At the HSE06-D3(BJ)//r2SCAN+rVV10 level, the reaction H* → H(g) (desorption of a radical) at a surface C atom on H-covered diamond(110) (1.07 nm² cell) (remark: not checked against measurements) shows a desorption energy (E_des) of 4.27 eV.